Simulation summary

2H-WS₂ (P6₃/mmc, no. 194), Pb-for-W substitution (Pb_{W})
functional: r2SCAN+rVV10
remark: this charge state isn't settled
shortest Pb–S bond length, q = 0: 2.57 Å
off-center displacement of Pb (charge state 0): 0.07 Å